substitutional Ga on an In site with added H near the amorphous HfO2/amorphous In2O3 interface, 3.1 Å from interface 1 on the amorphous In2O3 side by HISS (remark: one site in one model; shallow levels aren't counted) => lowest-formation-energy charge state with the Fermi level at the valence band edge of amorphous In2O3 3 e, stable charge state with the Fermi level at the conduction band minimum of a-In2O3 1 e